bare wurtzite ZnO(10-10) surface, surface Zn atom (bonded to 3 O, and to O of the adsorbate; 0.1 Å above the adsorbate-free surface's top heavy atom) beside reacted acetic acid (split into C2H3O2 (on Zn) and H (on O)), adsorbed at an areal density of 0.75/nm²
functional: r²SCAN on r²SCAN+rVV10 geometries
remark: other products may be lower
Bader atomic charge q(Zn) in the electronic ground state: 1.31 e
Bader charge on Zn in the core-hole state, including the charge of the hole: 1.90 e